Relaxed structures from a DFT study of interstitial H near the interface of amorphous Al2O3 on amorphous SiO2

They can include metastable forms and reference structures, such as a clean host or a free molecule. Learned potentials proposed many of the starting structures, and made any amorphous part.

A periodic cell (Al104HO296Si70, charge +1), relaxed in HSE06:
471
Lattice="11 11 0 -11 11 0 0 0 24.3453" pbc="T T T"
Al 2.375 19.41 0.048
Al 2.369 8.412 0.051
Al -5.644 12.005 0.128
Al 5.354 12.006 0.125
Al 2.497 13.908 0.147
Al 2.5 2.908 0.151
O 2.873 6.341 0.211
O 2.876 17.338 0.208
Si -3.882 7.416 0.261
Si 7.117 7.418 0.266
O 1.044 1.954 0.378
Si -2.111 5.153 0.423
O -6.823 8.713 0.36
O 4.17 8.72 0.36
O 1.04 12.957 0.376
Si -2.116 16.152 0.424
O -6.923 13.163 0.516
O 4.075 13.162 0.513
O -8.64 10.29 0.605
O 2.347 10.293 0.606
Al -5.01 15.824 0.6
Al 5.992 15.823 0.596
Al -10.14 11.218 0.764
Al 0.845 11.222 0.765
Al -0.485 2.808 0.857
Al -0.49 13.808 0.859
O -3.359 4.355 1.155
O -4.941 6.546 1.19
O 6.058 6.548 1.194
Al -1.159 7.76 1.23
O -1.539 12.52 1.208
O 9.458 12.525 1.202
O -3.362 15.354 1.157
Al -1.156 18.757 1.231
O -2.916 8.304 1.26
O 8.087 8.304 1.263
O -1.448 6.035 1.648
Al -7.18 10.024 1.604
Al 3.81 10.034 1.599
O -1.452 17.034 1.649
O 1.859 7.994 1.702
O -5.867 11.195 1.736
O 5.131 11.196 1.734
O 1.862 18.993 1.699
O 2.637 3.695 1.778
O 2.636 14.698 1.772
Al 2.386 6.318 1.942
Al 2.386 17.315 1.938
O -5.568 15.108 2.09
O 5.434 15.107 2.086
Al -6.83 13.945 2.187
Al 4.169 13.948 2.183
O -0.079 3.549 2.406
O -0.084 14.546 2.41
O -10.386 10.859 2.515
O 0.609 10.866 2.517
O -0.487 8.528 2.598
Al -2.495 12.262 2.583
Al 8.505 12.264 2.576
O -0.482 19.52 2.6
Al -3.592 9.093 2.839
Al 7.412 9.093 2.84
O -3.513 10.835 2.789
O 7.487 10.837 2.787
Al -5.565 6.772 2.926
Al 5.436 6.773 2.931
Al 1.25 9.194 2.871
Al 1.255 20.187 2.874
Al -3.871 4.11 3.003
Al -0.679 5.146 2.997
O 1.198 5.535 2.967
O -5.193 8.455 2.972
O 5.814 8.453 2.984
Al -3.875 15.106 3.006
Al -0.683 16.145 2.997
O 1.191 16.535 2.956
O -3.919 13.268 3.102
O 7.084 13.27 3.103
Al 1.519 3.684 3.203
O 3.69 6.436 3.189
O -7.935 9.872 3.18
O 3.064 9.88 3.177
Al 1.518 14.687 3.196
O 3.689 17.433 3.187
Al -5.078 11.859 3.259
Al 5.923 11.863 3.254
O -6.59 12.985 3.637
O 4.41 12.987 3.633
O -2.242 4.381 3.696
O -2.247 15.384 3.697
Al 0.316 0.873 3.924
O 1.647 1.998 3.908
O -4.633 5.608 3.937
Al 0.314 11.88 3.928
O 1.648 13.001 3.904
O -4.641 16.605 3.943
O -1.408 12.352 3.986
O 9.596 12.353 3.977
O -2.611 8.396 4.095
O 8.397 8.399 4.096
O -0.838 6.27 4.326
Al -0.809 7.998 4.329
O -0.838 17.264 4.332
Al -0.802 18.991 4.332
O 2.77 4.063 4.44
O 2.766 15.067 4.436
O 0.97 8.561 4.513
O 0.973 19.553 4.518
Al -7.14 10.286 4.683
Al 3.86 10.297 4.678
O -5.456 10.833 4.683
O 5.545 10.843 4.684
Al 3.032 5.751 4.77
Al 3.037 16.751 4.774
Al -7.85 13.333 4.991
Al 3.15 13.341 4.988
Al -1.87 5.194 5.346
Al -1.878 16.188 5.348
Al -1.591 2.385 5.403
O -0.133 3.335 5.406
Al -1.593 13.372 5.421
O -0.131 14.314 5.424
O -10.76 10.893 5.458
O 0.245 10.899 5.463
O -7.439 8.806 5.621
O 3.557 8.816 5.617
O -8.013 11.53 5.602
O 2.99 11.537 5.602
O 4.396 5.716 5.833
Al -4.778 5.94 5.764
Al -3.113 8.217 5.803
Al 7.889 8.212 5.798
O 4.408 16.705 5.824
Al -4.786 16.938 5.768
O -2.996 6.393 6.019
Al 1.872 8.337 5.959
O -3.005 17.387 6.018
Al 1.877 19.329 5.966
O -2.62 3.654 6.071
O 1.996 6.598 6.111
O -3.026 10.039 6.115
O 7.971 10.036 6.121
O -2.626 14.647 6.072
O 1.997 17.588 6.115
O -4.894 7.728 6.166
O 6.106 7.731 6.171
O -1.161 8.347 6.186
Al -4.498 11.028 6.223
Al 6.504 11.037 6.222
O -1.166 19.334 6.191
Al -1.308 10.429 6.442
Al 9.688 10.444 6.434
Al -9.412 11.146 6.585
Al 1.591 11.155 6.585
O -4.443 12.665 6.601
O 6.567 12.667 6.631
O -0.697 5.489 6.73
O -1.504 12.233 6.749
O 9.496 12.245 6.733
O -7.486 13.958 6.695
O 3.52 13.961 6.69
O -0.711 16.476 6.734
Al -6.268 8.527 6.893
Al 4.73 8.531 6.881
Al -0.033 3.929 7.022
Al -0.03 14.924 7.033
O -4.916 15.586 7.026
O 6.099 15.592 7.025
Al -3.898 14.164 7.148
Al 7.119 14.172 7.161
Al 4.322 4.543 7.264
O -9.315 9.51 7.35
O -5.398 9.997 7.265
O 5.59 10.008 7.26
Al 4.338 15.545 7.263
O 1.698 9.517 7.354
Al -1.19 6.921 7.605
Al -1.168 17.926 7.595
O 1.261 1.451 7.701
O 1.534 4.235 7.684
O 1.277 12.441 7.723
O 1.538 15.228 7.693
Al 1.828 5.948 7.808
Al 1.84 16.941 7.822
Al 2.493 2.803 8.245
O -0.881 10.478 8.185
O 10.109 10.492 8.178
Al 2.516 13.81 8.25
Al -0.496 1.318 8.324
O 3.519 5.858 8.344
Al -0.49 12.305 8.333
O 3.536 16.868 8.329
O -0.874 3.109 8.374
O -0.871 14.101 8.386
O 0.471 6.975 8.455
O -2.244 8.121 8.512
O -7.006 8.749 8.523
O 4.006 8.742 8.529
O 0.47 17.957 8.452
O -2.217 19.122 8.53
O -2.275 5.705 8.759
O -2.279 16.692 8.774
Al -8.572 9.383 9.01
Al 2.435 9.377 9.004
Al -5.297 9.605 9.003
Al 5.705 9.606 8.987
O -3.648 14.286 8.951
O 7.37 14.308 8.963
O -6.771 14.607 8.988
O 4.256 14.619 8.975
Al -2.073 9.711 9.222
Al 8.933 9.722 9.22
Al -2.009 4.058 9.345
O -3.685 10.383 9.338
O 7.308 10.373 9.34
Al -2.029 15.033 9.339
Al -3.258 7.003 9.407
Al -3.215 18.004 9.414
O -4.784 7.914 9.619
O 6.229 7.891 9.593
O -5.95 11.107 9.73
O 5.047 11.076 9.763
Al -5.18 14.61 9.82
Al 5.836 14.659 9.824
O 1.906 2.724 9.939
O 2.433 10.805 10.036
O -8.581 10.855 9.967
O 1.952 13.7 9.951
Al 3.677 5.266 10.118
Al 3.718 16.335 10.115
O -0.179 1.025 10.173
O 1.742 5.449 10.198
Al 0.668 6.869 10.227
O -0.165 12.022 10.179
O 1.754 16.439 10.178
Al 0.68 17.863 10.229
O 1.915 8.2 10.314
O 1.882 19.204 10.297
O -5.4 16.251 10.376
O 5.615 16.295 10.388
Al -4.337 11.623 10.536
Al 6.659 11.637 10.527
O -1.474 9.859 10.827
O 9.508 9.862 10.836
Al -9.43 12.231 10.813
Al 1.572 12.222 10.826
O -1.172 4.164 10.88
O -2.712 12.206 10.941
O 8.28 12.211 10.922
O -1.268 15.137 10.899
O -3.215 6.756 11.136
O 4.018 6.829 11.141
Al 5.843 6.9 11.091
Al -6.99 10.819 11.115
Al 4.011 10.794 11.144
O -5.082 13.399 11.114
O 5.911 13.41 11.102
O 3.998 17.865 11.112
O -0.724 18.22 11.141
Al -5.144 6.972 11.216
O -0.67 7.261 11.191
Si -1.349 11.401 11.204
Si 9.644 11.41 11.198
O -3.282 17.746 11.175
Al 1.475 3.944 11.28
Al 1.542 14.943 11.28
Si 2.92 7.934 11.611
Si 2.92 18.971 11.607
O 3.294 4.132 11.683
O 3.335 15.149 11.682
O 3.793 9.226 11.926
O -7.331 9.312 11.874
O -5.213 10.914 11.957
O 5.82 10.919 11.988
Si -1.944 7.084 12.145
O 3.091 11.928 12.117
O -7.937 11.965 12.073
Si -1.952 18.032 12.136
O 0.919 2.351 12.192
O -3.388 4.001 12.158
O 0.958 13.348 12.198
O -3.428 14.976 12.292
Si -1.806 4.3 12.367
Si -1.842 15.255 12.401
O 0.892 4.934 12.627
Si -4.588 13.949 12.617
Si 6.447 14.014 12.568
O 0.904 15.93 12.602
O 5.976 7.996 12.716
H 5.167 8.573 12.661
O -0.797 11.602 12.709
O 10.162 11.611 12.714
O 1.97 18.357 12.739
O 2.006 7.357 12.777
O -4.986 7.76 12.78
O -1.737 5.754 13.037
O -1.752 16.731 13.048
O -2.423 8.249 13.149
O -2.438 19.22 13.131
Si -0.239 1.998 13.311
Si 3.678 4.007 13.278
Si -0.204 12.986 13.313
O -5.716 14.868 13.325
O 5.336 14.922 13.31
Si 3.726 15.048 13.274
O -1.294 3.187 13.386
O -1.262 14.17 13.409
Si -4.934 11.231 13.518
Si 6.126 11.331 13.523
O -4.181 12.681 13.533
O 6.875 12.763 13.509
Si 1.629 5.966 13.581
Si 1.636 16.973 13.556
Si -7.784 12.088 13.707
Si 3.268 12.113 13.741
Si -3.923 8.404 13.796
Si 7.161 8.529 13.849
O 3.068 5.302 14.041
O -7.903 13.675 14.004
O 3.165 13.7 14.002
O 3.073 16.319 14.034
O -4.12 10.006 14.124
O 6.971 10.108 14.137
O -6.377 11.478 14.197
O 4.693 11.515 14.228
O -8.902 11.206 14.447
O 2.181 11.211 14.499
O 0.681 6.423 14.775
O 0.179 12.724 14.846
O 0.675 17.413 14.752
O 0.124 1.741 14.85
O 6.948 7.755 15.222
O -3.975 7.711 15.253
Si -9.962 11.642 15.593
Si 1.081 11.636 15.614
O 0.22 21.389 16.146
Si -0.019 6.534 16.209
O 0.271 10.374 16.151
Si -0.007 17.529 16.192
O -1.198 5.445 16.436
O -0.652 8.007 16.434
O -1.185 16.439 16.427
O -0.651 19.001 16.413
Si -4.138 7.837 16.848
O -9.184 12.334 16.798
O 1.838 12.34 16.822
Si 6.842 7.845 16.852
O 1.142 6.295 17.29
O -5.603 7.292 17.254
O 5.386 7.289 17.252
Si -0.306 9.349 17.259
O -3.901 9.413 17.286
O 7.091 9.417 17.266
O 1.153 17.297 17.272
Si -0.312 20.341 17.252
O -3.203 17.721 17.488
O -3.207 6.721 17.554
O -2.854 12.191 17.574
O 8.158 12.18 17.586
O 1.704 3.758 17.673
Si -2.162 5.517 17.747
O 1.714 14.764 17.68
Si -2.158 16.517 17.73
O -2.805 4.009 17.93
O -7.786 8.334 17.931
O 3.209 8.334 17.933
O -2.81 15.018 17.919
O -1.552 9.996 18.028
O 9.432 9.957 18.038
Si 1.865 2.23 18.116
Si -3.039 10.593 18.05
Si 7.962 10.587 18.059
Si 1.875 13.241 18.136
Si 1.853 5.247 18.265
O 3.411 5.694 18.285
Si -6.78 7.12 18.309
Si 4.205 7.112 18.313
Si 1.86 16.258 18.261
O 3.415 16.702 18.292
O 0.718 8.994 18.44
O 0.722 19.989 18.421
Si -2.993 13.523 18.56
Si 8.012 13.519 18.569
O -7.701 13.007 18.83
O 3.305 13.018 18.86
O -1.257 6.057 18.983
Si -8.793 8.999 18.994
Si 2.205 9.004 19.002
O -1.277 17.077 18.973
O 0.749 1.717 19.194
O 0.754 12.724 19.204
O -4.476 13.293 19.203
O 6.526 13.279 19.203
O -8.387 10.517 19.252
O 2.622 10.52 19.254
O -3.72 10.773 19.519
O 7.264 10.755 19.518
O 1.104 5.242 19.708
O 1.089 16.258 19.693
O -1.946 2.431 19.828
O -1.945 13.438 19.814
O -6.281 7.267 19.86
O 4.717 7.259 19.857
Si -7.672 11.793 19.902
Si 3.326 11.794 19.921
Si 6.331 11.947 20.126
Si -4.668 11.955 20.12
O -6.169 11.408 20.192
O 4.828 11.407 20.215
Si -0.34 5.738 20.279
Si -0.354 16.749 20.268
O 2.338 19.119 20.348
O 2.343 8.121 20.352
Si 0.804 1.403 20.8
Si 0.798 12.407 20.809
O -1.297 15.705 21.048
O -1.286 4.7 21.066
Si -7.338 7.521 21.069
Si 3.665 7.518 21.073
Si -1.422 3.13 21.207
O -8.61 12.239 21.171
O 2.382 12.231 21.187
Si -1.428 14.134 21.198
O -0.02 0.116 21.293
O -0.031 11.122 21.295
O -0.025 6.833 21.388
O -0.037 17.836 21.383
O 0.076 2.618 21.563
O -4.373 12.328 21.632
O 6.641 12.322 21.634
O 0.07 13.627 21.564
O 3.37 6.196 21.934
O 3.37 17.196 21.93
O -6.703 8.627 22.059
O 4.308 8.623 22.056
O -1.078 8.98 22.115
O -1.078 19.981 22.118
O -2.435 2.825 22.421
O -2.442 13.826 22.41
Si -0.898 10.516 22.537
Si 10.112 10.516 22.538
Si 0 7.873 22.609
Si -0.003 18.87 22.61
O -2.331 11.225 22.723
O 8.68 11.225 22.727
Si -3.293 12.509 22.797
Si 7.716 12.505 22.804
O 1.51 8.349 22.928
O 1.508 19.341 22.929
O 2.491 4.069 23.262
Si 3.425 5.366 23.316
O 2.492 15.068 23.257
Si 3.427 16.365 23.312
Si -5.955 9.152 23.354
Si 5.044 9.154 23.356
O -5.887 10.722 23.376
O 5.106 10.725 23.373
O -4.543 8.37 23.527
O 6.457 8.376 23.537
O -6.046 15.916 23.617
O 4.956 15.912 23.613
O -3.011 6.228 23.895
O -3.017 17.228 23.897
O -0.532 7.369 24.05
O -0.178 10.517 23.963
O -0.537 18.363 24.048
O -0.167 21.516 23.963
O -1.015 4.162 24.233
O -4.122 12.733 24.161
O 6.88 12.728 24.163
O -1.021 15.16 24.233

A periodic cell (Al104HO296Si70, net moment 1 μB), relaxed in HSE06:
471
Lattice="11 11 0 -11 11 0 0 0 24.3453" pbc="T T T"
Al 2.372 8.417 0.056
Al -5.644 12.005 0.129
Al 5.355 12.005 0.129
Al 2.373 19.416 0.055
Al 2.497 2.906 0.154
O 2.873 6.339 0.217
Al 2.497 13.908 0.152
O 2.874 17.339 0.215
Si -3.884 7.418 0.268
Si 7.116 7.418 0.268
O 1.039 1.953 0.378
Si -2.117 5.152 0.425
O -6.826 8.717 0.362
O 4.174 8.717 0.364
O 1.04 12.955 0.377
Si -2.118 16.151 0.425
O -6.924 13.162 0.514
O 4.075 13.163 0.513
O -8.641 10.294 0.608
O 2.359 10.295 0.608
Al -5.015 15.825 0.6
Al 5.986 15.825 0.599
Al -10.145 11.218 0.769
Al 0.856 11.219 0.769
Al -0.491 2.805 0.86
Al -0.491 13.805 0.86
O -3.366 4.354 1.153
O -4.945 6.547 1.193
O 6.055 6.547 1.193
Al -1.159 7.758 1.239
O -1.546 12.52 1.203
O 9.453 12.52 1.203
O -3.367 15.354 1.153
Al -1.159 18.758 1.238
O -2.916 8.305 1.265
O 8.084 8.305 1.264
O -1.454 6.034 1.649
Al -7.182 10.026 1.611
Al 3.818 10.026 1.611
O -1.454 17.034 1.648
O 1.86 7.998 1.705
O -5.869 11.197 1.738
O 5.131 11.198 1.737
O 1.861 18.998 1.704
O 2.632 3.689 1.779
O 2.633 14.691 1.778
Al 2.381 6.321 1.948
Al 2.382 17.319 1.946
O -5.572 15.106 2.088
O 5.428 15.107 2.087
Al -6.834 13.944 2.189
Al 4.166 13.945 2.188
O -0.085 3.542 2.408
O -0.086 14.543 2.408
O -10.388 10.86 2.518
O 0.612 10.861 2.518
O -0.486 8.524 2.606
Al -2.497 12.263 2.582
Al 8.503 12.263 2.581
O -0.485 19.523 2.606
Al -3.595 9.093 2.845
Al 7.406 9.093 2.845
O -3.515 10.836 2.79
O 7.485 10.836 2.79
Al -5.572 6.774 2.932
Al 5.429 6.774 2.933
Al 1.251 9.19 2.884
Al 1.252 20.189 2.883
Al -3.877 4.109 3.006
Al -0.686 5.142 2.997
O 1.186 5.531 2.953
O -5.198 8.457 2.97
O 5.803 8.457 2.97
Al -3.877 15.109 3.006
Al -0.686 16.142 2.997
O 1.186 16.532 2.951
O -3.921 13.269 3.1
O 7.079 13.269 3.1
Al 1.513 3.684 3.204
O 3.683 6.435 3.195
O -7.936 9.875 3.185
O 3.063 9.876 3.185
Al 1.513 14.685 3.203
O 3.682 17.434 3.194
Al -5.08 11.861 3.263
Al 5.92 11.862 3.263
O -6.591 12.987 3.638
O 4.408 12.988 3.637
O -2.249 4.383 3.691
O -2.249 15.383 3.691
Al 0.314 0.874 3.93
O 1.646 1.998 3.908
O -4.641 5.607 3.934
Al 0.314 11.875 3.93
O 1.647 12.999 3.906
O -4.641 16.607 3.935
O -1.406 12.354 3.98
O 9.594 12.354 3.979
O -2.613 8.391 4.096
O 8.388 8.391 4.095
O -0.84 6.264 4.327
Al -0.808 7.991 4.339
O -0.839 17.263 4.327
Al -0.808 18.991 4.339
O 2.76 4.067 4.441
O 2.76 15.068 4.44
O 0.974 8.548 4.522
O 0.974 19.547 4.522
Al -7.141 10.286 4.691
Al 3.858 10.287 4.691
O -5.458 10.835 4.685
O 5.542 10.836 4.685
Al 3.03 5.751 4.788
Al 3.03 16.752 4.788
Al -7.852 13.337 4.995
Al 3.148 13.337 4.995
Al -1.874 5.187 5.348
Al -1.873 16.187 5.348
Al -1.594 2.378 5.413
O -0.138 3.332 5.407
Al -1.594 13.377 5.414
O -0.137 14.33 5.408
O -10.758 10.892 5.458
O 0.242 10.893 5.458
O -7.442 8.804 5.623
O 3.558 8.805 5.623
O -8.015 11.532 5.604
O 2.985 11.533 5.604
O 4.406 5.707 5.827
Al -4.781 5.938 5.764
Al -3.111 8.213 5.806
Al 7.889 8.212 5.806
O 4.406 16.707 5.826
Al -4.781 16.938 5.764
O -3.003 6.387 6.008
Al 1.873 8.327 5.975
O -3.003 17.387 6.008
Al 1.873 19.327 5.975
O -2.629 3.648 6.064
O 1.996 6.588 6.129
O -3.028 10.039 6.11
O 7.972 10.038 6.11
O -2.629 14.648 6.064
O 1.996 17.588 6.129
O -4.895 7.727 6.166
O 6.105 7.727 6.165
O -1.167 8.341 6.186
Al -4.497 11.03 6.228
Al 6.503 11.03 6.227
O -1.167 19.341 6.185
Al -1.311 10.432 6.44
Al 9.689 10.432 6.439
Al -9.413 11.147 6.59
Al 1.587 11.149 6.59
O -4.436 12.666 6.606
O 6.564 12.666 6.606
O -0.708 5.481 6.729
O -1.504 12.237 6.738
O 9.497 12.237 6.737
O -7.476 13.959 6.69
O 3.523 13.959 6.689
O -0.707 16.481 6.729
Al -6.27 8.523 6.895
Al 4.73 8.523 6.894
Al -0.025 3.929 7.024
Al -0.025 14.929 7.024
O -4.905 15.589 7.018
O 6.095 15.589 7.017
Al -3.892 14.167 7.156
Al 7.108 14.167 7.156
Al 4.337 4.545 7.27
O -5.401 9.995 7.262
O 5.599 9.995 7.261
Al 4.337 15.546 7.269
O -9.312 9.512 7.354
O 1.688 9.513 7.353
Al -1.187 6.911 7.617
Al -1.188 17.911 7.616
O 1.264 1.456 7.7
O 1.544 4.232 7.678
O 1.264 12.456 7.701
O 1.544 15.232 7.679
Al 1.838 5.942 7.849
Al 1.839 16.942 7.85
Al 2.511 2.808 8.245
O -0.887 10.484 8.18
O 10.111 10.484 8.179
Al 2.512 13.809 8.246
Al -0.495 1.314 8.328
O 3.542 5.87 8.333
Al -0.494 12.315 8.329
O 3.543 16.87 8.332
O -0.876 3.11 8.371
O -0.876 14.11 8.372
O 0.46 6.962 8.459
O -2.245 8.12 8.513
O -7.005 8.749 8.523
O 3.995 8.749 8.522
O 0.46 17.963 8.459
O -2.245 19.12 8.512
O -2.288 5.702 8.75
O -2.287 16.702 8.75
Al -8.57 9.384 9.016
Al 2.43 9.385 9.015
Al -5.296 9.605 9.003
Al 5.703 9.604 9.002
O -3.642 14.302 8.955
O 7.358 14.302 8.955
O -6.746 14.618 8.976
O 4.254 14.617 8.975
Al -2.073 9.713 9.221
Al 8.925 9.713 9.219
Al -2.023 4.053 9.336
O -3.687 10.386 9.326
O 7.312 10.386 9.326
Al -2.023 15.053 9.336
Al -3.258 7.002 9.41
Al -3.257 18.002 9.41
O -4.782 7.915 9.621
O 6.217 7.915 9.62
O -5.95 11.112 9.719
O 5.048 11.11 9.72
Al -5.169 14.65 9.835
Al 5.831 14.65 9.835
O 1.93 2.721 9.935
O 1.931 13.723 9.936
O -8.578 10.857 9.968
O 2.421 10.857 9.968
Al 3.718 5.329 10.121
Al 3.719 16.33 10.121
O -0.172 1.032 10.167
O 1.754 5.449 10.16
Al 0.678 6.874 10.238
O -0.171 12.033 10.168
O 1.755 16.45 10.159
Al 0.678 17.875 10.238
O 1.894 8.205 10.297
O 1.895 19.205 10.301
O -5.384 16.29 10.391
O 5.616 16.29 10.39
Al -4.339 11.64 10.517
Al 6.659 11.639 10.517
O -1.48 9.869 10.826
O 9.519 9.867 10.824
Al -9.427 12.235 10.809
Al 1.574 12.237 10.81
O -1.233 4.155 10.884
O -2.713 12.218 10.913
O 8.286 12.217 10.912
O -1.236 15.157 10.885
O -3.223 6.744 11.138
O 4.002 6.861 11.114
Al -6.983 10.825 11.109
Al 4.016 10.824 11.11
O -5.083 13.407 11.105
O 5.916 13.406 11.105
O -3.221 17.745 11.138
O 4.002 17.862 11.114
Al -5.143 6.967 11.217
Al 5.857 6.966 11.217
O -0.684 7.25 11.178
Si -1.353 11.414 11.193
Si 9.646 11.413 11.192
O -0.682 18.251 11.18
Al 1.522 3.953 11.267
Al 1.524 14.955 11.269
Si 2.93 7.973 11.609
Si 2.932 18.975 11.611
O 3.322 4.149 11.677
O 3.325 15.151 11.677
O -7.311 9.314 11.864
O 3.684 9.313 11.864
O -5.201 10.921 11.943
O 5.797 10.92 11.944
Si -1.947 7.07 12.143
O -7.926 11.969 12.07
O 3.074 11.97 12.07
Si -1.946 18.072 12.144
O 0.937 2.361 12.183
O -3.413 3.979 12.238
O 0.938 13.365 12.184
O -3.414 14.98 12.243
Si -1.832 4.286 12.381
Si -1.833 15.287 12.383
O 0.906 4.947 12.593
Si -4.569 13.959 12.601
Si 6.433 13.959 12.599
O 0.911 15.953 12.592
O -0.818 11.621 12.702
O 10.181 11.618 12.701
O 1.989 7.365 12.751
O -4.986 7.762 12.779
O 6.014 7.762 12.779
O 1.999 18.372 12.762
O -1.741 5.746 13.04
O -1.741 16.748 13.041
O -2.421 8.241 13.145
O -2.422 19.241 13.147
Si -0.221 2.003 13.3
Si 3.702 4.024 13.273
Si -0.22 13.005 13.302
O -5.695 14.864 13.329
O 5.308 14.863 13.329
Si 3.706 15.027 13.272
O -1.272 3.191 13.395
O -1.27 14.194 13.396
Si -4.912 11.243 13.501
Si 6.088 11.244 13.501
O -4.151 12.688 13.511
O 6.852 12.687 13.509
Si 1.641 5.977 13.555
Si 1.646 16.981 13.557
Si -7.762 12.102 13.701
Si 3.238 12.106 13.701
Si -3.92 8.408 13.789
Si 7.079 8.408 13.79
O 3.07 5.308 14.033
O -7.887 13.687 13.994
O 3.113 13.691 13.994
O 3.076 16.31 14.034
O -4.108 10.012 14.111
O 6.891 10.012 14.112
O -6.35 11.498 14.188
O 4.651 11.504 14.188
O -8.867 11.21 14.451
O 2.132 11.214 14.45
O 0.15 1.737 14.839
O 0.686 6.408 14.761
O 0.15 12.74 14.841
O 0.691 17.409 14.763
H 3.745 8.543 14.999
O -3.979 7.722 15.25
O 7.019 7.721 15.252
Si -9.939 11.642 15.585
Si 1.06 11.643 15.586
O 0.251 10.386 16.141
O 0.251 21.386 16.142
Si -0.005 6.53 16.194
Si -0.003 17.53 16.196
O -1.186 5.445 16.437
O -0.639 8.003 16.422
O -1.183 16.445 16.437
O -0.638 19.003 16.423
Si -4.135 7.84 16.844
Si 6.865 7.839 16.847
O -9.17 12.337 16.796
O 1.829 12.336 16.798
Si -0.302 9.348 17.246
Si -0.302 20.348 17.247
O 1.151 6.293 17.282
O -5.595 7.288 17.261
O 5.408 7.283 17.27
O -3.903 9.416 17.288
O 7.095 9.415 17.29
O 1.153 17.295 17.285
O -3.196 6.728 17.547
O -3.192 17.728 17.547
O -2.84 12.187 17.581
O 8.157 12.187 17.581
O 1.706 3.758 17.68
Si -2.152 5.523 17.743
O 1.709 14.758 17.68
Si -2.149 16.523 17.743
O -2.798 4.017 17.93
O -7.785 8.322 17.931
O 3.219 8.323 17.938
O -2.796 15.017 17.931
O -1.551 9.98 18.028
O 9.448 9.98 18.028
Si 1.873 2.229 18.115
Si -3.032 10.589 18.052
Si 7.967 10.589 18.052
Si 1.873 13.229 18.116
Si 1.861 5.25 18.262
O 3.42 5.69 18.291
Si -6.777 7.109 18.31
Si 4.223 7.107 18.316
Si 1.864 16.25 18.263
O 3.422 16.69 18.288
O 0.727 8.998 18.425
O 0.726 20 18.427
Si -2.981 13.523 18.564
Si 8.017 13.523 18.563
O -7.695 13.009 18.836
O 3.306 13.008 18.836
O -1.256 6.064 18.986
Si -8.788 8.998 18.991
Si 2.212 8.998 18.995
O -1.252 17.063 18.986
O 0.757 1.708 19.191
O -8.365 10.512 19.243
O 2.631 10.513 19.249
O 0.758 12.711 19.194
O -4.465 13.291 19.206
O 6.534 13.291 19.206
O -3.713 10.77 19.522
O 7.286 10.77 19.523
O 1.108 5.25 19.705
O 1.112 16.249 19.706
O -1.937 2.433 19.822
O -1.936 13.433 19.823
O -6.284 7.258 19.862
O 4.715 7.254 19.869
Si -7.664 11.79 19.901
Si 3.335 11.791 19.904
Si -4.658 11.954 20.121
Si 6.341 11.954 20.122
O -6.161 11.412 20.199
O 4.839 11.412 20.201
Si -0.336 5.74 20.279
Si -0.333 16.739 20.279
O 2.338 8.123 20.353
O 2.341 19.124 20.351
Si 0.808 1.397 20.797
Si 0.808 12.398 20.799
O -1.28 4.697 21.064
Si -7.339 7.52 21.071
Si 3.658 7.518 21.075
O -1.278 15.698 21.064
Si -1.415 3.126 21.202
O -8.607 12.226 21.17
O 2.394 12.23 21.172
Si -1.415 14.127 21.204
O -0.022 0.116 21.293
O -0.019 11.115 21.293
O -0.024 6.827 21.397
O -0.021 17.827 21.397
O 0.085 2.618 21.557
O -4.361 12.326 21.634
O 6.639 12.327 21.634
O 0.084 13.617 21.561
O 3.36 6.197 21.94
O 3.364 17.199 21.937
O -6.697 8.624 22.059
O 4.3 8.623 22.062
O -1.073 8.978 22.117
O -1.072 19.977 22.117
O -2.425 2.815 22.417
O -2.428 13.819 22.417
Si -0.887 10.514 22.537
Si 10.111 10.513 22.537
Si 0.002 7.87 22.616
Si 0.004 18.869 22.615
O -2.321 11.22 22.725
O 8.676 11.216 22.725
Si -3.284 12.503 22.802
Si 7.716 12.502 22.802
O 1.512 8.346 22.934
O 1.513 19.347 22.933
O 2.488 4.068 23.266
Si 3.42 5.367 23.321
O 2.489 15.069 23.264
Si 3.422 16.368 23.318
Si -5.956 9.153 23.357
Si 5.043 9.153 23.358
O -5.889 10.723 23.375
O 5.111 10.723 23.376
O -4.543 8.373 23.534
O 6.456 8.373 23.535
O -6.049 15.915 23.616
O 4.953 15.916 23.614
O -3.014 6.231 23.898
O -3.014 17.231 23.897
O -0.167 10.517 23.962
O -0.167 21.517 23.962
O -0.533 7.372 24.057
O -0.53 18.371 24.057
O -1.021 4.161 24.235
O -4.119 12.726 24.161
O 6.88 12.726 24.161
O -1.021 15.16 24.235
